## gas-phase ligand exchange Co(Me-amd)2 + Zn(C2H5)2 → Co(Me-amd)(C2H5) + Zn(Me-amd)(C2H5), Me-amd: N,N'-dimethylacetamidinate
PW6B95-D3(BJ)//ωB97X-D3(BJ) results
remark: not checked against measurements; a ground state's spin is unsure
reaction enthalpy at 298 K: 60.1 kJ/mol

## a-In–Ga–Zn–O with cation ratio In:Ga:Zn = 5:1:3, O atom (bonded to 1 In, 1 Ga and 2 Zn; 3.17 Å from the defect) at an O vacancy holding one H (charge -1; as H on metal; the missing O was bonded to 2 In and 2 Zn; nearest metals Zn at 1.7 Å, Zn at 2.0 Å, In at 2.3 Å, In at 2.4 Å and Ga at 3.5 Å)
HSE06 on r2SCAN geometries results
remark: such values missed their lab check; a learned potential made the glass; it may ionize in a larger cell; metals trap two of the electrons, and in HSE06 such forms are almost never as stable as charge +1
quadrupole coupling C_Q of ¹⁷O: -2.36 MHz

## H-terminated Ge(100)-(2×1) (one H per dimer atom), C atom (in C2H5Zn; bonded to 2 H, C and Zn) of the adsorbed product of the step Ge-H* + ZnEt2 → Ge-ZnEt* + C2H6, 0.78 nm⁻² coverage
HSE06 ΔSCF on r2SCAN+rVV10 geometries results
remark: not checked against measurements; the product may have lower forms
core-level C 1s binding-energy shift (relative to C bonded to 2 H, C and Zn in gaseous ZnEt2): -1.07 eV

## near-interfacial V_O in model 2 of an amorphous SiO2/InGaZnO4 bilayer, both layers amorphous, distance from interface 1 into the amorphous SiO2: 0.4 Å
HISS results
remark: one site in one model; one charge is only metastable; the same calculation in HSE06 missed its lab check
transition level above valence band of amorphous InGaZnO4 (-1/-2): 4.01 eV

## amorphous InGaZnO4 surface carrying 6.9 × 10¹⁴ OH/cm², band of the bend of OH bonded to Ga and In (the highest in wavenumber of 4 such; one mode per cell) at the reacting site after the step O-H* + O-WF5* → (O)2WF4* + HF (earlier: WF6 binds at O-H and loses F as HF), simulation cell of 1.2 nm²
GGA-PBEsol results
remark: such values missed their lab check in r2SCAN+rVV10; one small patch, and a learned potential made the glass; the product may have lower forms
harmonic wavenumber: 1148 cm-1

## on Ru(10-11), the step Ru(cyclo-CH2CHCHCHCHCH)(CO)3(a) → Ru(CO)3(a) + cyclo-CH2CHCHCHCHCH(a)
RPBE//rev-vdW-DF2 results
remark: this method puts whole depositions too far uphill; an adsorbate's ring lies on the surface, and has nearly left its metal; a ligand is bound by another atom than usual
reaction energy (each species adsorbed separately): -0.15 eV

## α-cristobalite SiO2(101) surface with 4.9 OCH3 groups per nm², Al atom (in CH3AlCl; bonded to C and Cl, and to 2 O of the surface) of reacted AlMe2Cl (split into CH3AlCl (on O) and C2H6 (with CH3 from the slab, with no bond to the surface)), 0.61 nm⁻² coverage
r2SCAN ΔSCF on r2SCAN+rVV10 geometries results
remark: not checked against measurements; other products may be lower
core-level Al 2p3/2 binding-energy shift (relative to Al bonded to 2 C and Cl in gaseous AlMe2Cl): -1.71 eV
initial-state part of the Al 2p3/2 shift (relative to Al bonded to 2 C and Cl in gaseous AlMe2Cl): -0.90 eV
final-state (screening) part of the Al 2p3/2 shift (relative to Al bonded to 2 C and Cl in gaseous AlMe2Cl): -0.81 eV

## C (Fd-3m), interstitial N, net spin 0 μB at charge +1 and 1 μB at charge 0
r²SCAN results
mass-weighted displacement ΔQ between the charge states (+1/0): 0.42 amu^½ Å
largest displacement of an atom between the charge states (+1/0): 0.04 Å

## outward migration of fluorine at Mo(111), least strongly bound atom of the F adlayer (5.8 nm⁻², 3 per cell), from its lowest-energy site within 2.15 Å below the surface to its lowest-energy adsorption site, other adatoms remaining on the surface
BEEF-vdW + harmonic transition-state theory on rescaled rev-vdW-DF2 geometries and vibrations results
remark: not checked against measurements; a lower route may have been missed
log10 of the rate constant in s⁻¹ (200 °C): 10.7
log10 of the rate constant in s⁻¹ (300 °C): 11.1
log10 of the rate constant in s⁻¹ (400 °C): 11.3

## sapphire (Al2O3), C substitutional on O neighboring a Ga substitutional on Al, charge +3, C1 symmetry, local vibrational mode: the highest of 2
r²SCAN results
remark: its lab check passed, but had no case like this
isotope shift of the harmonic wavenumber (¹³C in place of ¹²C at the defect's C): -26.7 cm-1
isotope shift of the harmonic wavenumber (¹⁸O in place of ¹⁶O at an O 1.41 Å from the defect's C): -13.4 cm-1

## Si(111), with one OH on each top Si atom, ordered monolayer of the aminosilane C12H29NSi (O-H* + R-SiMe2(NMe2) → O-SiMe2R* + HNMe2, R = octyl), 3.13 molecules per nm², 2 per cell
r2SCAN+rVV10 on rev-vdW-DF2 geometries results
remark: this kind of calculation missed its lab check; such changes were mostly too negative; includes a rearrangement of the surface
change in work function on coating (the step in the vacuum level, with no band bending): -0.30 eV

## interstitial B near the interface of HfO2/SiO2 on Si(001) (model 2), 0.0 Å into the amorphous SiO2 from interface 3, the second interface of SiO2 with HfO2, bonded to 2 O at charge +3, bonded to 2 Hf + 1 O at charge -1
HISS results
remark: one site in one model; one charge is only metastable; the same calculation in HSE06 missed its lab check
transition level above valence band of Si (0/-1): 1.86 eV

## Ge-H bond oxidation by aqueous ClO⁻ (SiGe cluster model GeH(SiH3)2-H), oxidation in a single elementary step, 1 molar etchant, 3 more waters included explicitly
ωB97M-V/C-PCM//B3LYP-D4 results
remark: this method missed its lab check; the change with temperature is unreliable; B3LYP-D4 and ωB97M-V disagree, so the saddle may be misplaced; only the oxidant's O transfer was searched, and its Cl transfer may be much faster; ωB97M-V's barriers for Ge and SiGe are far above those from measured etch rates
log10 of the Eyring rate per bond in s⁻¹ (80 °C, 1 mol/L of etchant): -8.1

## a-In–Ga–Zn–O with cation ratio In:Ga:Zn = 1:1:2, O atom (bonded to 1 In, 1 Ga and 1 Zn; 3.00 Å from the defect) at an O vacancy (charge +2; the missing O was bonded to 2 In and 1 Ga; nearest metals In at 2.3 Å, In at 2.3 Å, Ga at 3.2 Å, Ga at 3.3 Å and Ga at 3.3 Å)
r²SCAN results
remark: such values missed their lab check; a learned potential made the glass; includes a lasting rearrangement of the glass
quadrupole coupling C_Q of ¹⁷O: 5.14 MHz
field-gradient asymmetry η: 0.36

## clean cubic TaN(100) in a distorted geometry, surface Ta atom (bonded to 5 N, and to Cl and Ti of the adsorbate; 0.5 Å below the adsorbate-free surface's top heavy atom; one of 2 alike) beside intact adsorbed TiCl4, 0.65 nm⁻² coverage
PBEsol ΔSCF on r2SCAN+rVV10 geometries results
remark: its lab check passed, but had no case like this; the thin slab distorts; the surface is metastable, as it has a lower form; the slab is probably too thin, so it may be 0.4 eV off
core-level Ta 4f7/2 binding-energy shift (relative to the substrate's own line): -0.16 eV

## reaction Al(EtCp)I2* → AlI2* + (EtCp)* on Al-terminated Ni2Al3(10-11)
harmonic transition-state theory on optB88-vdW//rev-vdW-DF2 results
remark: the same calculation in rev-vdW-DF2 missed its lab check on barriers
log10 of the backward rate constant in s⁻¹ (300 °C, per site at unit coverages): 4.7
log10 of the reaction probability per collision from the gas (300 °C): 0.0

## product adduct in the gas-phase ligand-exchange reaction of RhH2Cl with BH3 to give RhH3 and BH2Cl, singlet state
PW6B95-D3(BJ)//ωB97X-D3(BJ) results
remark: not checked against measurements
enthalpy at 298 K relative to the separated reactants: -183.8 kJ/mol

## clean (110)-oriented GaAs surface, Cl atom (bonded to As of the surface) of reacted ClF3 (split into Cl (on As), F (on As) and 2 × F (on Ga)), 0.74 nm⁻² coverage
r2SCAN ΔSCF on r2SCAN+rVV10 geometries results
remark: not checked against measurements; other products may be lower
core-level Cl 2p3/2 binding-energy shift (relative to Cl bonded to 3 F in gaseous ClF3): -9.22 eV
initial-state part of the Cl 2p3/2 shift (relative to Cl bonded to 3 F in gaseous ClF3): -6.47 eV
final-state (screening) part of the Cl 2p3/2 shift (relative to Cl bonded to 3 F in gaseous ClF3): -2.75 eV

## GaN, Ca substitutional on Ga neighboring a Si substitutional on Ga, q = +1, S = 1/2, approximately C1 symmetry
DD-PBE0 on HSE06 geometries results
net spin on all the Ca atoms: 0.04 electrons
net spin on all the Ga atoms: -0.02 electrons
net spin on all the N atoms: 0.98 electrons
net spin on all the Si atoms: 0.00 electrons

## Ni (Fm-3m), unsupported 1.84-nm-thick nanosheet with (110) faces, made, decomposed using atomic-sphere projections, conduction along [1-10] at 300 K, film of 15 atomic planes
GGA-PBEsol results
share of the ballistic conductance (layer 7 from the top): 6.8 %
share of the ballistic conductance (layer 8 from the top): 6.7 %

## HfO2 (Pca21), Y on Hf's site next to Y on Hf's site, in its lowest form at each charge
HSE results
remark: the pair may not be bound; its two charges lie on unlike sites or axes; not checked against measurements
transition level above valence band (0/-2): 0.82 eV
pressure coefficient of the transition level's height above the valence band (0/-2): -10 meV/GPa
pressure coefficient of the transition level's depth below the conduction band (0/-2): 19 meV/GPa

## first transition structure for scission of the Si-Ge bond of SiH2(GeH3)-GeH3, a molecular model of SiGe, by the F⁻ ion in water, 1 further explicit water, etchant at 1 mol/L, associative path; at this point: Si-F forms
B3LYP-D4/C-PCM results
Si-Ge distance (bond to the leaving group): 2.382 Å
magnitude of the imaginary frequency: 90 cm-1
Si-F distance (forming bond): 2.399 Å
angle between the forming bond and the bond to the leaving group: 77 degrees

## interstitial hydrogen in amorphous indium silicon zinc oxide (In:Si:Zn = 3:1:2), realization no. 5 of the 145-atom cell, electron chemical potential at the CBM, atomic reference ½H2
r²SCAN results
remark: a learned potential made the glass; not checked against measurements
formation energy at the most stable site (charge +1): -1.34 eV
formation energy at the most stable site (charge -1, counting only the hydride at -1): 0.53 eV

## monoclinic P21/c HfO2 with 12.5% cation-site Y doping and 3.12% of O sites vacant for charge compensation, coherent with the (001) plane of the polar phase at -2% biaxial strain, in its own most stable orientation, one SQS supercell (Hf28Y4O62)
r2SCAN+rVV10 results
volume per cation site: 33.93 Å³
mean in-plane stress (positive if tensile): -9.6 GPa

## amorphous In-Zn mixed oxide with a molar In-to-Zn ratio of 1:2, O atom (neighbours Zn at 1.93 Å (which has 4 O), Zn at 1.97 Å (4 O), Zn at 1.97 Å (4 O), In at 2.20 Å (5 O); 2.74 Å from the defect) at an O vacancy (charge 0; the missing O was bonded to 2 In and 2 Zn; nearest metals Zn at 1.7 Å, In at 2.1 Å, In at 2.1 Å, Zn at 2.7 Å and Zn at 3.3 Å)
HSE06 ΔSCF on r2SCAN geometries results
remark: not checked against measurements; a learned potential made the glass; it may ionize in a larger cell
core-level O 1s binding-energy shift (relative to its element's mean in the defect-free film): 0.14 eV

## substitutional H at a top-layer Si site of the Si-terminated TaSi2(10-12) surface, H against the vacancy wall, formation of the vacancy counted
RPBE on rescaled rev-vdW-DF2 geometries results
remark: the same calculation in rev-vdW-DF2 missed its lab check on pure metals
substitution energy (H taken from gaseous ½ H2, Si returned to solid Si): 0.76 eV
segregation energy (from the like site 4.2 Å deep, negative if this site is favored): -1.67 eV

## Be_Ti in a-TiSi, site-averaged
r²SCAN results
remark: not checked against measurements; a learned potential made the glass; only 1 site gave a value; sites were chosen for an easy hop of the host's atom
binding energy to a neighbouring Ti vacancy (positive if they attract): -0.44 eV
activation energy of the vacancy hop relative to Ti's own (barrier difference less binding): -0.16 eV

## Hf0.5Zr0.5O2 (polar orthorhombic Pca2₁) doped with Y on 12.5% of the cation sublattice and charge-balanced by vacancies on 3.12% of O sites, coherent with the (111) plane of the polar phase at -2% biaxial strain, in its own most stable orientation, one SQS supercell (Hf14Zr14Y4O62)
r2SCAN+rVV10 results
effective coordination number of O: 3.4
mean bond length of O: 2.136 Å

## WZ ZnO(0001) between (0001)-oriented zirconium plates with no voltage across them, 8 cation planes thick, hcp Zr strained to fit the film, single domain, planes counted from the interface that the polarization points away from
r2SCAN+rVV10 results
remark: not checked against measurements; an interface reacted
out-of-plane polar cation-anion offset in cation plane 7: 0.73 Å
out-of-plane polar cation-anion offset in cation plane 8: -3.47 Å

## unmodified copper (110), ordered monolayer of the amine C8H19N (R-NH2 → RNH2*, R = octyl), 4.46 molecules/nm², 2 per cell
rev-vdW-DF2 results
remark: this kind of calculation missed its lab check; such tilts were far too large
mean tilt of the tails from the surface normal: 37.5 degrees

## W at the Hf site near the interface of a-HfO2 on ML WSe2, z = 5.9 Å into a-HfO2 (z = 0 at interface 1), bonding neighbors: 7 O
HSE06+D3(BJ) results
remark: one site in one model; one charge is only metastable; the glass itself may hold the carrier; not converged with the cell's size; this method missed its lab check
transition level above valence band of monolayer WSe2 (0/-1): 2.09 eV
transition level below conduction band of monolayer WSe2 (0/-1): -0.34 eV
transition level above valence band of amorphous HfO2 (0/-1): 4.43 eV
transition level below conduction band of amorphous HfO2 (0/-1): 1.13 eV

## amorphous Ga-Zn mixed oxide with a molar Ga-to-Zn ratio of 1:1, O atom (neighbours Ga at 1.90 Å (which has 4 O), Zn at 2.01 Å (4 O), Zn at 2.06 Å (4 O), Zn at 2.12 Å (4 O)), defect-free quenched configuration #8, spectral broadening 1 eV, measured ZnO peak used as the energy calibration standard
LAK with a full core hole on r2SCAN geometries results
remark: such values missed their lab check; a learned potential made the glass
onset of the O K-edge absorption (where the cross-section reaches 0.25 Mb): 532.58 eV
centroid of the O K-edge absorption (over 528 to 548 eV): 538.41 eV
peak energy of the O K-edge absorption (1st of 2 peaks): 534.6 eV
peak energy of the O K-edge absorption (2nd of 2 peaks): 538.2 eV